Computed values

Task: estimate the scalar-relativistic r²SCAN result for an isolated neutral Ne–P atom pair (ΔE = E_pair − ΣE_atom, lowest electronic state identified) (remark: not checked against measurements).
Answer: pair potential V(r) at r = 1.4 Å 6.803 eV, pair potential V(r) at r = 1.5 Å 5.132 eV, pair potential V(r) at r = 1.6 Å 4.043 eV, pair potential V(r) at r = 1.8 Å 2.801 eV, pair potential V(r) at r = 2 Å 1.548 eV and pair potential V(r) at r = 2.2 Å 0.825 eV

Q: What does scalar-relativistic r²SCAN give for an isolated neutral Sc–Ni atom pair (ΔE = E_pair − ΣE_atom, lowest electronic state identified) (remark: not checked against measurements)?
A: The pair potential V(r) at r = 0.5 Å is 1070.4 eV, the pair potential V(r) at r = 0.6 Å is 546.2 eV, the pair potential V(r) at r = 0.7 Å is 294.2 eV, the pair potential V(r) at r = 0.8 Å is 168.1 eV, the pair potential V(r) at r = 0.9 Å is 99.62 eV and the pair potential V(r) at r = 1 Å is 59.20 eV.

Q: What does scalar-relativistic LDA give for an isolated neutral B–Hg atom pair (ΔE = E_pair − ΣE_atom, lowest electronic state identified) (remark: not checked against measurements)?
A: The pair potential V(r) at r = 1.8 Å is -0.163 eV, the pair potential V(r) at r = 2 Å is -0.839 eV and the pair potential V(r) at r = 2.2 Å is -0.952 eV.

Task: estimate the scalar-relativistic MP2 result for an isolated pair of neutral Fe and Cu atoms (lowest electronic state found, relative to the separate atoms) (remark: not checked against measurements).
Answer: pair potential V(r) at r = 1.3 Å 18.29 eV, pair potential V(r) at r = 1.4 Å 11.73 eV, pair potential V(r) at r = 1.5 Å 7.197 eV, pair potential V(r) at r = 1.6 Å 3.980 eV, pair potential V(r) at r = 1.8 Å 0.402 eV and pair potential V(r) at r = 2 Å -1.039 eV